DFT results

| Formula | Space group | Case | Method | Remark | Result | experiment |
|---|---|---|---|---|---|---|
| Pt | Fm-3m | - | optB88-vdW | - | bulk modulus B 247 GPa | bulk modulus 282.7 GPa (fcc, 300 K) |
| rhombohedral Co₃NiLi₂O₈ | R3m | P = 6 GPa | GGA-PBE | - | volumetric change -3.939 % | - |
| tetragonal Co₃Mn | P4/mmm | - | PET-OMat-S (machine-learned potential) | without LO-TO splitting | highest phonon wavenumber at q = 0 (without LO–TO splitting) 260 cm⁻¹ | - |
| hexagonal BSbO₄ | P6₄22 | - | GGA-PBE | - | energy difference ΔE with respect to the P3121 phase 118.0 meV/atom | - |